| Formula | Space group | Functional | Calculated band gap [eV] |
|---|---|---|---|
| YBiSb2O8 | C2 | r²SCAN | 3.1 |